First-principles data

crystal  symmetry  system  method  DOS at E_F per conductor atom [states/(eV atom)]
orthorhombic TiSi2  Fddd  freestanding 0.62-nm-thick (010)-oriented thin film, 9-atomic-layer slab, a shortest and c longest, Si termination on both sides, each cut 0.72 Å above the next Ti plane, ordered H overlayer adsorbed on the top side at a coverage of 4.9 atoms nm⁻²  PBEsol on rescaled r2SCAN geometries  0.412